[rev-vdW-DF2] H-covered Si(001)-2×1, band of the Ge-H stretch of GeH2 bonded to two Si (4 modes per cell) at the reacting site before the step H* + H* → H2(g) (with one atom from each of two neighbouring top atoms that aren't dimerised (GeH-H and GeH-H); each site atom also has an outer H), 2.4 nm² cell: intensity-weighted band center in the harmonic approximation = 2011 cm-1
[rev-vdW-DF2] α-cristobalite SiO2(101) surface with 4.9 single silanol groups per nm², band of the rock of CH2 bonded to C and N (mixed with the rock of CH3 bonded to C; rock of CH3 bonded to N; the higher in wavenumber of 2 such; one mode per cell) at the reacting site after the step O-H* + Hf(NEtMe)4 → O-Hf(NEtMe)3* + HNEtMe, 1.6 nm² surface cell (remark: such values missed their lab check in r2SCAN+rVV10; the product may have lower forms): band position (harmonic approximation) = 1127 cm-1